First-principles data

Cd3Sc3As3SeS2 (Cm); DFT (LDA); energy of mixing from CdScAsS and CdScAsSe in the R3m structure 0.062 meV/atom